formula & case & theory & remark & result \\
\hline
amorphous mixed oxide of indium, gallium and zinc in the atomic proportions 2:1:2 & O atom (bonded to 2 In and 2 Zn; to 2 In and 1 Zn without the defect; 2.98 Å from the defect) at an O vacancy with one H 3.2 Å away (charge -1; as H on metal; the missing O was bonded to 1 In, 1 Ga and 2 Zn; the metals nearest to the vacant site are Ga at 1.5 Å, In at 1.9 Å, Zn at 2.2 Å, In at 3.0 Å and In at 3.6 Å) & LAK on r2SCAN geometries & such values missed their lab check; a learned potential made the glass; metals trap two of the electrons, and in HSE06 such forms are almost never as stable as charge +1 & quadrupole coupling C_Q of ¹⁷O -2.28 MHz \\
amorphous Ga-Zn oxide (Ga:Zn = 2:1) & O atom (neighbours Ga at 1.82 Å (which has 4 O), Ga at 1.83 Å (4 O), Zn at 2.02 Å (4 O); 2.28 Å from the defect) at an O vacancy (charge +2; the missing O was bonded to 3 Ga; nearest metals Ga at 2.3 Å, Ga at 2.4 Å, Ga at 2.7 Å, Zn at 2.9 Å and Ga at 3.1 Å) & LAK on r2SCAN geometries & such values missed their lab check; a learned potential made the glass; includes a lasting rearrangement of the glass & quadrupole coupling C_Q of ¹⁷O 5.15 MHz; field-gradient asymmetry η 0.74 \\
amorphous Ga-Zn oxide (Ga:Zn = 1:2) & O atom (bonded to 2 Ga and 1 Zn at 1.86 to 2.03 Å), defect-free, quenched sample 6 & LAK on r2SCAN geometries & such values missed their lab check; a learned potential made the glass & quadrupole coupling C_Q of ¹⁷O 5.34 MHz \\
amorphous mixed oxide of indium, gallium and zinc in the atomic proportions 2:3:1 & O atom (bonded to 1 In, 2 Ga and 1 Zn at 1.89 to 2.19 Å), undefected host, quenched structure no. 5 & r2SCAN with semicore states & such values missed their lab check; a learned potential made the glass & quadrupole coupling C_Q of ¹⁷O 4.32 MHz \\
amorphous mixed oxide of indium, gallium and zinc in the atomic proportions 2:1:3 & O atom (bonded to 3 In and 1 Ga; to 3 In without the defect; 2.71 Å from the defect) at interstitial H (charge +1; as a hydroxyl; nearest metals Zn at 2.3 Å, Ga at 2.5 Å, Ga at 2.6 Å, In at 2.6 Å and In at 2.9 Å) & DFT-r2SCAN & such values missed their lab check; a learned potential made the glass & quadrupole coupling C_Q of ¹⁷O 1.62 MHz; field-gradient asymmetry η 0.67 \\
amorphous Ga-Zn oxide (Ga:Zn = 1:1) & O atom (bonded to 1 Ga and 3 Zn; 2.95 Å from the defect) at an O vacancy holding one H (charge +1; as H on metal; the missing O was bonded to 2 Ga and 1 Zn; nearest metals Ga at 1.5 Å, Ga at 2.1 Å, Zn at 2.3 Å, Ga at 3.3 Å and Ga at 3.4 Å) & HSE06 on r2SCAN geometries & such values missed their lab check; a learned potential made the glass & quadrupole coupling C_Q of ¹⁷O 1.58 MHz \\
amorphous mixed oxide of indium, gallium and zinc in the atomic proportions 4:1:1 & O atom (bonded to 2 In and 2 Zn; 3.33 Å from the defect) at interstitial H (charge +1; as a hydroxyl; nearest metals In at 2.5 Å, Zn at 2.5 Å, In at 2.6 Å, In at 2.8 Å and In at 3.0 Å) & HSE06 on r2SCAN geometries & such values missed their lab check; a learned potential made the glass & quadrupole coupling C_Q of ¹⁷O 2.98 MHz \\
amorphous In-Ga oxide (In:Ga = 1:2) & O atom (bonded to 1 In and 2 Ga at 1.82 to 2.05 Å), defect-free, quenched sample 8 & LAK on r2SCAN geometries & such values missed their lab check; a learned potential made the glass & quadrupole coupling C_Q of ¹⁷O 4.58 MHz \\
a-Ga$_{2}$O$_{3}$ & O atom (bonded to 3 Ga; 3.21 Å from the defect) at an O vacancy with one H 3.0 Å away (charge -1; as H on metal; the missing O was bonded to 3 Ga; the metals nearest to the vacant site are Ga at 1.0 Å, Ga at 1.8 Å, Ga at 2.5 Å, Ga at 3.0 Å and Ga at 3.2 Å) & HSE06 on r2SCAN geometries & such values missed their lab check; a learned potential made the glass; metals trap two of the electrons; includes a lasting rearrangement of the glass & quadrupole coupling C_Q of ¹⁷O 7.08 MHz \\
amorphous mixed oxide of indium, gallium and zinc in the atomic proportions 5:1:3 & O atom (bonded to 1 In and 3 Zn; 3.78 Å from the defect) at an O vacancy holding one H (charge -1; as H on metal; the missing O was bonded to 1 In, 1 Ga and 1 Zn; nearest metals Zn at 1.5 Å, In at 2.1 Å, Ga at 2.5 Å, Zn at 3.3 Å and Zn at 3.4 Å) & LAK on r2SCAN geometries & such values missed their lab check; a learned potential made the glass; it may ionize in a larger cell; metals trap two of the electrons, and in HSE06 such forms are almost never as stable as charge +1; the sign means little, as η is near 1 & quadrupole coupling C_Q of ¹⁷O 1.25 MHz \\
amorphous In-Ga-Zn oxide (In:Ga:Zn = 1:2:1) & O atom (bonded to 1 In, 1 Ga and 2 Zn; 3.18 Å from the defect) at an O vacancy (charge 0; the missing O was bonded to 2 Ga and 2 Zn; nearest metals Ga at 1.3 Å, Zn at 1.8 Å, Zn at 2.0 Å, Ga at 2.4 Å and Ga at 3.2 Å) & DFT-r2SCAN & such values missed their lab check; a learned potential made the glass; includes a lasting rearrangement of the glass & quadrupole coupling C_Q of ¹⁷O 2.85 MHz; field-gradient asymmetry η 0.55 \\
non-crystalline In-Ga oxide of metal composition In:Ga = 1:1 & O atom (bonded to 2 In and 1 Ga; 3.64 Å from the defect) at interstitial H (charge +1; as a hydroxyl; nearest metals Ga at 2.5 Å, In at 2.6 Å, In at 2.9 Å, Ga at 3.1 Å and Ga at 3.2 Å) & DFT-r2SCAN & such values missed their lab check; a learned potential made the glass & quadrupole coupling C_Q of ¹⁷O 3.42 MHz; field-gradient asymmetry η 0.36 \\
non-crystalline In-Ga oxide of metal composition In:Ga = 2:1 & O atom (bonded to 3 In; 3.86 Å from the defect) at an O vacancy with one H 4.1 Å away (charge -1; as H on metal; the missing O was bonded to 1 In and 2 Ga; the metals nearest to the vacant site are In at 1.6 Å, In at 1.6 Å, In at 2.9 Å, In at 3.2 Å and Ga at 3.5 Å) & HSE06 on r2SCAN geometries & such values missed their lab check; a learned potential made the glass; metals trap two of the electrons, and in HSE06 such forms are almost never as stable as charge +1 & quadrupole coupling C_Q of ¹⁷O 6.33 MHz \\
amorphous In-Ga-Zn oxide (In:Ga:Zn = 2:1:1) & O atom (neighbours Ga at 1.82 Å (which has 4 O), Zn at 2.08 Å (4 O), Zn at 2.09 Å (4 O), In at 2.26 Å (4 O); 2.1 Å from the defect) at an O vacancy (charge 0; the missing O was bonded to 1 In and 2 Ga; nearest metals In at 1.6 Å, Ga at 1.7 Å, Ga at 2.2 Å, Zn at 3.4 Å and Zn at 3.5 Å) & LAK on r2SCAN geometries & such values missed their lab check; a learned potential made the glass & quadrupole coupling C_Q of ¹⁷O 2.48 MHz; field-gradient asymmetry η 0.67 \\
non-crystalline In-Ga oxide of metal composition In:Ga = 1:5 & O atom (bonded to 3 Ga; to 4 Ga without the defect; 3.06 Å from the defect) at an O vacancy (charge 0; the missing O was bonded to 1 In and 2 Ga; nearest metals Ga at 1.6 Å, Ga at 2.1 Å, In at 2.2 Å, Ga at 3.0 Å and Ga at 3.3 Å) & LAK on r2SCAN geometries & such values missed their lab check; a learned potential made the glass & quadrupole coupling C_Q of ¹⁷O 2.70 MHz \\
amorphous Ga-Zn oxide (Ga:Zn = 5:1) & O atom (bonded to 2 Ga and 1 Zn at 1.81 to 1.98 Å), defect-free, quenched sample 6 & r2SCAN with semicore states & such values missed their lab check; a learned potential made the glass & quadrupole coupling C_Q of ¹⁷O 4.76 MHz \\
amorphous mixed oxide of indium, gallium and zinc in the atomic proportions 3:2:1 & O atom (bonded to 3 In and 1 Zn; 3.07 Å from the defect) at an O vacancy (charge 0; the missing O was bonded to 2 In and 1 Ga; nearest metals In at 1.5 Å, In at 1.8 Å, Ga at 2.2 Å, In at 3.6 Å and Ga at 3.7 Å) & HSE06 on r2SCAN geometries & such values missed their lab check; a learned potential made the glass; the structure isn't a minimum in HSE06 & quadrupole coupling C_Q of ¹⁷O -3.36 MHz \\
amorphous mixed oxide of indium, gallium and zinc in the atomic proportions 10:1:1 & O atom (bonded to 2 In and 1 Ga; 3.06 Å from the defect) at an O vacancy holding two H (charge 0; as two H on metals; the missing O was bonded to 3 In and 1 Ga; nearest metals Ga at 1.8 Å, In at 2.3 Å, In at 2.4 Å, In at 2.5 Å and In at 3.6 Å) & HSE06 on r2SCAN geometries & such values missed their lab check; a learned potential made the glass; includes a lasting rearrangement of the glass & quadrupole coupling C_Q of ¹⁷O 4.93 MHz \\
non-crystalline In-Zn oxide of metal composition In:Zn = 2:1 & O atom (bonded to 3 In and 2 Zn; 3.61 Å from the defect) at interstitial H (charge -1; as H on metal; nearest metals In at 1.8 Å, Zn at 2.2 Å, Zn at 2.5 Å, In at 2.7 Å and In at 3.0 Å) & DFT-r2SCAN & such values missed their lab check; a learned potential made the glass; usually not the lowest form at this charge; includes a lasting rearrangement of the glass & quadrupole coupling C_Q of ¹⁷O 3.62 MHz; field-gradient asymmetry η 0.54 \\
non-crystalline Ga-Zn oxide of metal composition Ga:Zn = 1:5 & O atom (bonded to 1 Ga and 3 Zn; 2.98 Å from the defect) at interstitial H (charge +1; as a hydroxyl; nearest metals Zn at 2.3 Å, Zn at 2.3 Å, Zn at 2.5 Å, Zn at 2.6 Å and Zn at 2.6 Å) & DFT-r2SCAN & such values missed their lab check; a learned potential made the glass & quadrupole coupling C_Q of ¹⁷O 2.83 MHz; field-gradient asymmetry η 0.59 \\
non-crystalline In-Zn oxide of metal composition In:Zn = 5:1 & O atom (bonded to 4 In; 2.97 Å from the defect) at an O vacancy holding two H (charge 0; as two H on metals; the missing O was bonded to 3 In; nearest metals In at 1.8 Å, In at 2.2 Å, In at 2.3 Å, In at 3.1 Å and In at 3.3 Å) & HSE06 on r2SCAN geometries & such values missed their lab check; a learned potential made the glass; includes a lasting rearrangement of the glass & quadrupole coupling C_Q of ¹⁷O -3.20 MHz \\
amorphous InGaZnO4 of low density (5.24 g/cm³) & O atom (bonded to 1 In, 1 Ga and 1 Zn; 2.90 Å from the defect) at an O vacancy holding two H (charge 0; as two H on metals; the missing O was bonded to 1 In, 1 Ga and 1 Zn; nearest metals Ga at 1.7 Å, Zn at 2.0 Å, In at 2.6 Å, Zn at 3.0 Å and In at 3.6 Å) & DFT-r2SCAN & such values missed their lab check; a learned potential made the glass; includes a lasting rearrangement of the glass & quadrupole coupling C_Q of ¹⁷O 5.41 MHz; field-gradient asymmetry η 0.27 \\
non-crystalline In-Zn oxide of metal composition In:Zn = 1:2 & O atom (bonded to 1 In and 3 Zn; 3.76 Å from the defect) (the higher in coupling of 2 such) at an O vacancy (charge 0; the missing O was bonded to 1 In and 3 Zn; nearest metals Zn at 1.7 Å, In at 2.4 Å, Zn at 2.4 Å, Zn at 2.7 Å and Zn at 3.0 Å) & HSE06 on r2SCAN geometries & such values missed their lab check; a learned potential made the glass & quadrupole coupling C_Q of ¹⁷O 2.86 MHz \\
amorphous mixed oxide of indium, gallium and zinc in the atomic proportions 3:1:1 & O atom (bonded to 4 In at 2.10 to 2.19 Å), undefected host, quenched structure no. 5 & LAK on r2SCAN geometries & such values missed their lab check; a learned potential made the glass & quadrupole coupling C_Q of ¹⁷O -1.26 MHz \\
amorphous mixed oxide of indium, gallium and zinc in the atomic proportions 1:4:1 & O atom (bonded to 3 Ga and 1 Zn; 3.22 Å from the defect) at an O vacancy (charge +2; the missing O was bonded to 1 In, 2 Ga and 1 Zn; nearest metals Ga at 1.9 Å, Zn at 2.2 Å, In at 2.3 Å, Ga at 2.4 Å and Ga at 3.5 Å) & LAK on r2SCAN geometries & such values missed their lab check; a learned potential made the glass; includes a lasting rearrangement of the glass & quadrupole coupling C_Q of ¹⁷O -2.83 MHz \\
amorphous mixed oxide of indium, gallium and zinc in the atomic proportions 1:1:2 & O atom (bonded to 2 Ga and 1 Zn; 2.63 Å from the defect) (the higher in coupling of 2 such) at an O vacancy with one H 3.7 Å away (charge -1; as H on metal; the missing O was bonded to 2 Ga and 1 Zn; the metals nearest to the vacant site are Zn at 1.4 Å, In at 1.9 Å, Zn at 2.3 Å, Ga at 3.0 Å and Zn at 3.3 Å) & LAK on r2SCAN geometries & such values missed their lab check; a learned potential made the glass; metals trap two of the electrons, and in HSE06 such forms are almost never as stable as charge +1 & quadrupole coupling C_Q of ¹⁷O 5.83 MHz \\
amorphous In2O3 & O atom (bonded to 3 In; 2.21 Å from the defect) at an O vacancy holding one H (charge +1; as H on metal; the missing O was bonded to 3 In; nearest metals In at 2.1 Å, In at 2.2 Å, In at 2.3 Å, In at 3.1 Å and In at 3.2 Å) & HSE06 on r2SCAN geometries & such values missed their lab check; a learned potential made the glass & quadrupole coupling C_Q of ¹⁷O 5.09 MHz \\
non-crystalline In-Ga oxide of metal composition In:Ga = 3:1 & O atom (bonded to 4 In; to 3 In without the defect; 3.57 Å from the defect) at interstitial H (charge -1; as H on metal; nearest metals In at 1.8 Å, In at 2.1 Å, In at 2.3 Å, In at 2.8 Å and In at 3.5 Å) & DFT-r2SCAN & such values missed their lab check; a learned potential made the glass; usually not the lowest form at this charge & quadrupole coupling C_Q of ¹⁷O 2.60 MHz; field-gradient asymmetry η 0.16 \\